[TASK on r2SCAN+rVV10 geometries] shorted FeCAP made of (111)-oriented Pca21 Hf0.5Zr0.5O2 and Ru(0001) electrodes, 6 cation planes thick, ordered alloy, hcp Ru strained to fit the film, abrupt single-domain model, polarization counted from cubic fluorite, with Al in place of the metal of the electrode's first plane at its top interface, polarized away from the top interface (remark: not checked against measurements): electric field across the film thickness (negative when opposing the polarisation) = 6.0 MV/cm